Computed values

Crystal  System  Theory  Remark  Result
free-standing (100) slab of antipolar orthorhombic (Pbca) Hf0.5Zr0.5O2 with 8 cation layers  indices defined for lattice constants 10.0, 5.2, 5.1 Å, hafnium and zirconium occupying alternate planes, nothing adsorbed  r2SCAN+rVV10  not checked against measurements  surface energy (mean of both faces) 2.23 J/m2; energy relative to the bulk monoclinic (P21/c) phase 483.7 meV per cation; energy of the crystal that it was cut from relative to the bulk monoclinic (P21/c) phase 21.6 meV per cation; magnitude of the difference between its faces' vacuum levels 0.00 eV
a free-standing (111) film of 5 cation layers cut from non-polar orthorhombic (Pbcn) HfO2  indexed on a 4.9 × 5.7 × 5.2 Å cell, with 2 × (O replaced by NH) on each face per 48 Å² cell  r2SCAN on r2SCAN+rVV10 geometries  not checked against measurements; it may have no barrier to the lower form; only metastable  surface energy (mean of both faces, relative to the crystal and free NH3 and H2O at 0 K) 2.25 J/m2; energy relative to the bulk monoclinic (P21/c) phase and free NH3 and H2O at 0 K 767.3 meV per cation; energy change from the bare film (per O replaced by NH, taking up NH3 and giving off H2O, negative if favorable) 1.139 eV
m-ZrO2 (001) slab in vacuum (P21/c, 8 cation layers)  each surface carrying 2 added H2O per 27 Å²  PBEsol on r2SCAN+rVV10 geometries  the same calculation in r2SCAN+rVV10 missed its lab check  surface energy (mean of both faces, relative to the crystal and free H2O at 0 K) -0.14 J/m2; energy change from the bare film (per H2O taken up, negative if favorable) -1.415 eV